Simulation summary

AlGa6N7 [Cm], neutral N vacancy defect (Vac_N) (site 2 of 7), 28-atom cell by HSE06 hybrid DFT => calculated largest gap near EF 2.637 eV, calculated ε(lowest unoccupied) − ε(highest occupied) 0.000 eV
In5P2As3 [I-4m2], (100) surface, 6.4 Å film by r2SCAN+D4 => surface energy γ 0.8 J m⁻²
Al3Pt [Pnma] by r2SCAN meta-GGA => volume per atom 16 Å³/atom
Ni5Ge [Cmme], (110) face, 8.1 Å film by HSE06 hybrid DFT (remark: doubtful) => workfunction 4.5 eV